* Rh2Ge in Pnma, (100) surface, 5.4 Å film: GGA-PBEsol electronic density of states near the Fermi level (within about 0.2 eV) 0.927 states/eV per atom
* In4Ag in I4/mmm, (110)-oriented surface, d_slab = 7.0 Å: HSE06 hybrid DFT (remark: doubtful) electronic density of states near the Fermi level (within about 0.2 eV) 0.348 states/eV per atom
* LaCa2N2 in R-3m, (11-20)-oriented surface, d_slab = 5.5 Å: TASK electronic density of states near the Fermi level (within about 0.2 eV) 0.277 states/eV per atom
* Al2WV3C2 in P3m1, (11-20)-oriented surface, d_slab = 7.3 Å: HSE06 hybrid DFT electronic density of states near the Fermi level (within about 0.2 eV) 0.286 states/eV per atom